First-principles data

HSE06 run on Mg₂Pt₃Ga₂ (R3̄m, #166), indium substituting for gallium (In(Ga)), on 1 of 14 sublattice sites finished: energy of substitution = 0.58 eV
PBEsol run on Au₃Sn₂Ge₂ (001) (C2/m, #12), film thickness 6.2 Å finished: E_vac − E_F = 4.19 eV
AK13 run on In₄GaAl₃P₈ (Pm, #6), neutral vacant aluminum site (Va(Al)) (site 1 of 3), 32 atoms/cell (remark: doubtful: the moment doesn't fit the electron count, so bands are partly filled on this k-mesh) finished: computed largest energy gap near the Fermi level = 0.872 eV, computed highest occupied to lowest unoccupied eigenvalue gap = 0.000 eV
r2SCAN run on AlB2 (P6/mmm), Ir substituting for Al, 1 in 24 (remark: doubtful) finished: energy of substitution = 0.91 eV
LDA run on MgCdSeTe (Cc), (010) surface, 4.4 Å film (remark: doubtful: it includes the strain energy of another functional's geometry) finished: specific surface energy = 0.35 J/m²
r2SCAN+D3(BJ)-ATM+SOC run on Nb₂Pt (101) (I4/mcm, #140), film thickness 10.0 Å finished: E_vac − E_F = 4.33 eV
r2SCAN run on TaPt2Ni (Pmmn), Nb substituting for Ta, 1 in 8 finished: cell parameter a = 4.442 angstrom, b lattice parameter = 5.430 angstrom, unit-cell parameter c = 4.803 angstrom, mean dopant-site bond length (CN = 12) = 2.736 angstrom, per-atom volume change ΔV/V_0 = 0.046 %
SevenNet-l3i5 (machine-learned potential) run on Au₉In₃BiSb₂ (R3, #146) finished: frequency of the highest optical mode at Γ in the computed cell = 137.2 cm^-1
vdW-DF-cx run on K₂TaSnO₆ (Fm3̄m, #225), antimony substituting for tin (Sb(Sn)), on 1 of 4 sublattice sites finished: mean density of states in a window of roughly ±0.4 eV centred on E_F = 0.415 states/eV per atom
MS-B86bl run on Hf₆VCN₆ (I4/mmm, #139), tungsten substituting for hafnium (W(Hf)) (site 3 of 3), x_W = 8.33% finished: mean density of states in a window of roughly ±0.4 eV centred on E_F = 0.385 states/eV per atom
HSE06 run on K3Ta2PbO9 (P-3m1, No. 164), rubidium substitutional on potassium (site 1 of 2), on 1 of 6 sublattice sites finished: energy of substitution = 0.43 eV
vdW-DF-cx run on NiAl5 (I4/mcm), neutral Al-on-Ni antisite, 48-atom cell finished: mean density of states in a window of roughly ±0.4 eV centred on E_F = 0.298 states/eV per atom
PBEsol run on Mg₂Cd₃Se₂Te₃ (Cm, #8) finished: m_e* = 0.11 m_e
PBEsol run on La2Zn5Al3 (P-4m2), neutral He interstitial, 30-atom cell, from the pure elements finished: energy of formation = 1.77 eV
PBEsol run on KScSe₂ (112̄0) (R3̄m, #166), film thickness 3.9 Å finished: EA = 2.86 eV
HSE03 run on UPdIn (P31m, #157), neutral vacant indium site (Va(In)), 27 atoms/cell finished: mean density of states in a window of roughly ±0.4 eV centred on E_F = 0.614 states/eV per atom, spin polarisation of the electronic states near the Fermi level = 14.55 %, M_tot per cell = 23.19 Bohr magnetons, maximum local spin moment = 2.215 Bohr magnetons